First-principles data

Q: What does rev-vdW-DF2 give for H2 on the TMM-covered Ru(10-15) surface (3.0 TMM nm⁻²) (1.35 nm² cell, tmm: trimethylenemethane) (remark: the search may have missed a lower arrangement of the layer)?
A: The minimum adsorbate–surface H–Ru distance is 1.73 Å and the r(H–H) within the adsorbate is 0.93 Å.